Calculated properties

HfSTe, neutral Te vacancy in a sheet, under +2% of biaxial strain in its plane, 36-atom cell | PBE (remark: doubtful) | work function: 4.46 eV
Ga1 S2 Se1 Ti2 in C2, No. 5, (100) face, slab thickness = 14.1 Å | PBE | work function: 5.18 eV
rutile VO2, (100) face, slab thickness = 4.5 Å | PBEsol | work function: 5.44 eV; vs measured: VO2 (P21/c): work function 4.81 eV
Nb2SC MAX phase in P63/mmc, (11-20) surface, 6.5 Å film | PBEsol | work function: 4.10 eV
Ir2ZnSi2 (iridium zinc silicide) in P-3m1, No. 164, (0001) face, slab thickness = 16.5 Å | rev-vdW-DF2 | work function: 5.25 eV
FeCo2 intermetallic, (0001)-oriented slab, ~12 Å slab cut parallel to {111} of the cubic parent structure, with Pd occupying the outermost Co sites | PBEsol | work function: 4.98 eV
NaTl-type LiZn in Fd-3m, No. 227, (111) face, slab thickness = 7.0 Å | PBE | work function: 2.85 eV
NaCl-type LaSe, (110) face, slab thickness = 8.5 Å | PBE | work function: 2.15 eV
W2GeSi3 in P4mm, (110) surface, 4.6 Å film | r2SCAN | work function: 4.67 eV
Co2ZrSi2 (cobalt zirconium silicide) in I4/mmm, No. 139, (100) face, slab thickness = 7.4 Å | PBEsol | work function: 4.61 eV
CeAl3 in Pm-3m, (111) surface, 19.9 Å film | PBEsol | work function: 3.45 eV
Fe2O3 (iron oxide) in R-3c, No. 167, (10-11) face, slab thickness = 5.8 Å | vdW-DF-C09 | work function: 5.12 eV; vs measured: Fe2O3 (γ, spinel type, Fd-3m): work function 3.9 eV